[rSCAN] GeBi3SbTe7 (P3m1): calculated band gap = 0.5 eV
[r²SCAN] Sc2Se3 (scandium sesquiselenide) (Pnma), -1% biaxial strain in the (100) plane: lattice constant a = 10.67 Å, lattice constant b = 3.748 Å, lattice constant c = 10.53 Å, density = 5.155 g/cm³, mean distance to the nearest neighbour = 2.741 Å, shortest distance from Sc to its first shell of neighbours = 2.727 Å [lab value: unstrained Sc2Se3 (Sc2S3 type, orthorhombic, Fddd): density 4.55 g/cm³ (298 K)]
[PBEsol] RbCuAlN2 (P-4m2), +0.5% biaxial strain in the (001) plane: lattice constant a = 3.660 Å, lattice constant c = 6.214 Å, density = 4.071 g/cm³, mean distance to the nearest neighbour = 2.175 Å, shortest distance from Cu to its first shell of neighbours = 1.967 Å, longest distance from Cu to its first shell of neighbours = 1.967 Å
[PBE] Y4FePb12 (Im-3m): lattice constant a = 9.928 Å
[PET-MAD-S 1.6 (machine-learned potential)] ordered Al0.5In0.5N (P4/mmm), on the lattice of ScInN2: shear modulus (Hill average) = 84.65 GPa, Young's modulus (Hill average) = 207.8 GPa, elastic constant C11 = 310.6 GPa, elastic constant C12 = -30.13 GPa, elastic constant C13 = 105.9 GPa, elastic constant C33 = 160.4 GPa
[PW91] Ni4FePt3 (I4/mmm): magnetic moment = 0.8 μB/atom
[PW91] TaNb2CN2 (P-6m2), +1.5% biaxial strain in the (0001) plane: density of states within about 0.2 eV of the Fermi level = 0.412 states/eV per atom
[GFN1-xTB (tight binding)] InBAl2P4 (P3m1): volume = 20 Å³/atom